DFT results

Compound & Space group & System & Functional & Remark & Result \\
\hline
amorphous ternary oxide containing indium and zinc in a mole ratio of 1 to 3 & - & Zn atom (bonded to 4 O at 1.94 to 2.10 Å) (the lower in coupling of 2 such), non-defective cell, melt-quench realization 5 & HSE06 on r2SCAN geometries & such values missed their lab check; a learned potential made the glass; the sign means little, as η is near 1 & ⁶⁷Zn quadrupolar coupling constant C_Q -21.5 MHz \\
clean tantalum (110) surface & - & ordered monolayer of the phosphonic acid C6H7O3P (R-PO(OH)2 → RPO3* + H2, R = phenyl), surface density 5.21 molecules per nm², 2 in each cell & rev-vdW-DF2 & not checked against measurements & grafting energy per molecule from the vapour onto the ungrafted surface (favourable when negative) -3.88 eV; areal reaction energy ΔE/A (uncoated surface and gas as reference, ΔE < 0 favorable) -20.2 eV/nm²; Φ$_{bare}$ 5.02 eV \\
cubic GaP & - & Ga self-interstitial (Ga$_{i}$), total magnetic moment 0 μB for q = +1 and 1 μB for q = 0 & DFT-HSE06 & one charge is never the lowest (negative U) & configuration-coordinate difference ΔQ between the q = +1 and q = 0 equilibrium geometries 11.78 amu^½ Å; maximum atomic displacement between charge states +1 and 0 1.18 Å \\
O-vacancy defect close to the Al$_2$O$_3$-on-GaSb(001) interface (GaSb termination: Ga) & - & 0.2 Å into the amorphous Al2O3 from interface 1, the upper cation-terminated (001) face of GaSb against Al2O3, total charge +1, reaction: H in the O vacancy → the vacancy + H on a nearby anion & HISS + transition-state theory with a kT/h prefactor & one path at one site in one model; not checked against measurements & log10(k$_{forward}$ [s⁻¹]), ZPE included, at 125 °C -12.8; log10(k$_{forward}$ [s⁻¹]), ZPE included, at 400 °C -2.1 \\
wurtzite ZnO & - & vacancy–In defect pair (VZn–InZn), minimum-energy configuration at every charge state & DFT-HSE06 & not checked against measurements & relaxation volume in charge state +1 with the Fermi level at the valence band maximum 11.3 Å^3; relaxation volume for q = +1, E$_F$ at the CBM 13.9 Å^3; sensitivity of the defect formation energy to biaxial tensile strain in the (001) plane, charge state +1, electron chemical potential at the VBM -166 meV/%; strain sensitivity of the defect formation energy under [100] uniaxial tensile stress, signed minimum over orientations (q = +1, Fermi level at VBM) -49 meV/%; upper limit over orientations of the formation energy vs. tensile strain slope, uniaxial stress along [100], charge +1, Fermi energy at the valence band edge -46 meV/% \\
TiSi$_2$ & Fddd, #70 & S interstitial defect (S$_{i}$), preferred site, S chemical potential from S$_2$(g) & r2SCAN+rVV10 on rescaled r2SCAN geometries & not checked against measurements; the lowest interstitial has a host atom off its site, which may take a high barrier to reach & dissolution energy neglecting zero-point vibrations 1.48 eV; E$_{sol}$ incl. r2SCAN ZPE 1.50 eV \\
orthorhombic (Pca2_1) HfO$_2$(111) ferroelectric capacitor with Ru(0001) electrodes at zero bias & - & 6 cation planes thick, hcp Ru strained to fit the film, abrupt single-domain model, polarization counted from cubic fluorite, with 1/2 O removed for each outermost cation at its top interface, polarized away from the top interface & TASK on r2SCAN+rVV10 geometries & not checked against measurements & out-of-plane electric field in the film (negative when opposite to the polarization) 2.9 MV/cm \\
F on O's site in amorphous In-Zn oxide (In:Zn = 2:1) & - & - & HSE06 (relaxed in HSE06) & a learned potential made the glass; not checked against measurements; a lower hop is often missed; one hop doesn't show how mobile it is; the sites that gave a value needn't be typical & standard deviation across sites of the lowest single-hop activation energy of F, charge +1 0.31 eV \\
adsorbed H$_2$ on an unsupported WS$_2$ monolayer & - & intact molecule, surface coverage 0.72 nm^-2 & RPBE-D3//r2SCAN+rVV10 & not checked against measurements & adsorbate binding energy E$_b$ (more negative = stronger binding) -0.06 eV \\
non-crystalline In–Ga–Zn oxide with [In]:[Ga]:[Zn] = 4:1:1 & - & O atom (bonded to 1 In, 1 Ga and 1 Zn; 2.60 Å from the defect) at interstitial H (charge -1; as H on metal; nearest metals In at 1.8 Å, Zn at 2.0 Å, In at 2.6 Å, Ga at 3.0 Å and Ga at 3.2 Å) & DFT-r2SCAN & not checked against measurements; a learned potential made the glass; usually not the lowest form at this charge; without the cell's charged background, about 0.2 eV higher per unit of positive charge; with the core hole its sign may differ & O 1s binding energy shift without final-state effects, relative to the O average in the defect-free film 0.04 eV; initial-state O 1s core-level binding energy shift relative to the same atom in the defect-free structure -0.06 eV \\
a 6-atom Re cluster on monolayer MoSe2 & - & unreacted with the surface & r2SCAN+rVV10 & this method missed its lab check & E$_{upright}$/heaped − E$_{flat}$ -3.22 eV \\
Ta$_5$N$_6$ & P6$_3$/mcm, #193 & neutral missing Ta atom (VTa), most stable Ta vacancy, Ta chemical potential set to that of the pure element & DFT-r2SCAN & not checked against measurements; the real crystal is probably full of vacancies, unlike this ideal one & ΔE$_f$ -0.21 eV \\
4H-SiC & P6$_3$mc, #186 & Be–B defect pair (BeSi–BSi), 4H polytype, charge 0, spin 1/2, on the hexagonal site of Si and the hexagonal site of Si, about C1 symmetry, nucleus: Be with 3 C at 1.77 to 1.82 Å, part of the defect, 1.82 Å from the atom with the most spin & PBEsol on HSE06 geometries & the cell is far too small for this state & ⁹Be isotropic hyperfine interaction constant a 0.59 MHz; dipolar hyperfine coupling constant T of ⁹Be (A∥ = a$_{iso}$ + 2T) -0.44 MHz; ⁹Be quadrupole coupling constant 2.00 MHz; atomic spin population (Voronoi partitioning) 0.014 electrons \\
O$_2$* on CO-precovered Ru(0001), 5.9 CO nm⁻² & - & simulation cell of 1.02 nm² in the surface plane & rev-vdW-DF2 & an adsorbed state may be short-lived & smallest bond length between O of the adsorbate and Ru of the surface 1.96 Å; length of the O–O bond in the adsorbed state 1.47 Å \\
tungsten cluster (n = 5) on a bare monoclinic-phase WO$_3$(001) substrate & - & no chemical reaction with the support & r2SCAN+rVV10 & this method missed its lab check; an atom lies within the surface; may include a change of the surface itself; the flat form isn't level & E$_{upright}$/heaped − E$_{flat}$ -1.75 eV \\
non-crystalline In–Ga–Zn oxide with [In]:[Ga]:[Zn] = 1:1:2 & - & O atom (bonded to 2 In, 1 Ga and 1 Zn; 2.99 Å from the defect) at an O vacancy holding one H (charge -1; as H on metal; the missing O was bonded to 1 In, 1 Ga and 2 Zn; nearest metals In at 2.0 Å, Zn at 2.0 Å, Zn at 2.1 Å, Ga at 2.2 Å and Zn at 3.4 Å) & LAK on r2SCAN geometries & such values missed their lab check; a learned potential made the glass; metals trap two of the electrons, and in HSE06 such forms are almost never as stable as charge +1 & C_Q(¹⁷O) -1.91 MHz \\
amorphous ternary oxide containing gallium and zinc in a mole ratio of 1 to 2 & - & O atom (neighbours Zn at 1.86 Å (which has 3 O), Ga at 1.87 Å (4 O), Ga at 1.97 Å (4 O); 2.21 Å from the defect) at an O vacancy (charge +2; the missing O was bonded to 1 Ga and 3 Zn; nearest metals Ga at 2.1 Å, Zn at 2.2 Å, Zn at 2.4 Å, Zn at 3.1 Å and Zn at 3.1 Å) & LAK with a full core hole on r2SCAN geometries & such values missed their lab check; a learned potential made the glass & O K-edge XAS onset shift vs. the same atom in the defect-free structure -0.29 eV; O K-edge XAS centroid shift vs. the same atom in the defect-free structure -0.26 eV \\
amorphous ternary oxide containing indium and zinc in a mole ratio of 5 to 1 & - & O atom (bonded to 4 In; 2.84 Å from the defect) at interstitial H (charge +1; as a hydroxyl; nearest metals In at 2.6 Å, In at 2.6 Å, In at 2.6 Å, In at 2.8 Å and In at 3.4 Å) & DFT-r2SCAN & not checked against measurements; a learned potential made the glass; without the cell's charged background, about 0.2 eV higher per unit of positive charge; with the core hole its sign may differ & O 1s binding energy shift without final-state effects, relative to the O average in the defect-free film -0.04 eV; initial-state O 1s core-level binding energy shift relative to the same atom in the defect-free structure -0.06 eV \\
unsupported 6-cation-layer (001) slab cleaved from ferroelectric o-HfO$_2$ (Pca21) & - & polar axis [001], (1×2) surface cell of 52 Å² with 2 × (OH⁻ adsorbed on the P+ surface, H⁺ on the P− surface) and 1 Be_Hf + 1 V_O, dopants at the slab center & r2SCAN+rVV10 & not checked against measurements & average bond-vector distortion on doping, cation layer 1 counted from the P⁺ face 0.02 Å; average bond-vector distortion on doping, cation layer 2 counted from the P⁺ face 0.04 Å; average bond-vector distortion on doping, cation layer 3 counted from the P⁺ face 0.18 Å; average bond-vector distortion on doping, cation layer 4 counted from the P⁺ face 0.55 Å; average bond-vector distortion on doping, cation layer 5 counted from the P⁺ face 0.55 Å; average bond-vector distortion on doping, cation layer 6 counted from the P⁺ face 0.50 Å \\
(0001) face of alpha-quartz SiO$_2$ bearing 9.7 geminal silanols per square nanometer & - & etch step (*O)SiF3 + HF(g) + MeOH(g) → *OH + CH3OH(g) + SiF4(g) (HF breaking the last Si-O back bond, with MeOH as the proton's relay; once the site has reacted with 1 HF), periodic slab with a lateral area of 1.44 nm² & transition-state theory on r2SCAN+rVV10 & this method missed its lab check on barriers; the products lie above the transition state & log10 of the rate constant in s⁻¹ for reaction from the adsorbed state at 25 °C -6.6; log10 of the rate constant in s⁻¹ for reaction from the adsorbed state at 250 °C 0.4; log10 of the rate constant in s⁻¹ for reaction from the adsorbed state at 600 °C 4.1 \\
O vacancy near the interface of SiO$_2$ on Si$_{0.75}$Ge$_{0.25}$(001) strained to Si & - & 2.0 Å into the amorphous SiO2 from interface 1, total charge 0, reaction: Si-Si + HF → Si-F + H-Si & HISS + transition-state theory with a kT/h prefactor & one path at one site in one model; may include a change elsewhere in the stack; not checked against measurements & log10(k$_{forward}$ [s⁻¹]), ZPE included, at 125 °C -0.1; log10(k$_{forward}$ [s⁻¹]), ZPE included, at 400 °C 5.4; log10 k$_r$ (s⁻¹, ZPE-corrected, T = 125 °C) -23.2; log10 k$_r$ (s⁻¹, ZPE-corrected, T = 400 °C) -8.2 \\
TaSi$_2$ & P6$_2$22, #180 & V_Ta–Cl complex, Cl coordinated by 5 Si and 1 Ta, vacancy formation energy included, Cl from HCl releasing H$_2$, removed Ta referenced to elemental Ta & DFT-r2SCAN & not checked against measurements & dissolution energy neglecting zero-point vibrations 6.86 eV; E$_{sol}$ (with ZPE) 6.86 eV \\
clean gold (111) surface & - & ordered monolayer of the alcohol C18H38O (R-OH → RO* + ½ H2, R = octadecyl), surface density 4.58 molecules per nm², 1 in each cell & optB88-vdW on rev-vdW-DF2 geometries & not checked against measurements; without the herringbone reconstruction & grafting energy per molecule from the vapour onto the ungrafted surface (favourable when negative) -1.32 eV \\
m-HfO$_2$($\bar{1}$11) chlorinated to 9.2 Cl per nm² & - & ligand transfer Cl* + Htfac → tfac* + HCl (tfac = trifluoroacetylacetonate), which hands tfac to a top Hf atom (originally bonded to 4 O and 3 Cl), lateral cell area of 1.31 nm² & rev-vdW-DF2//r2SCAN+rVV10 & not checked against measurements; includes the strain of a crowded layer & binding energy of the reactant on the surface before reaction (negative if bound) -0.46 eV \\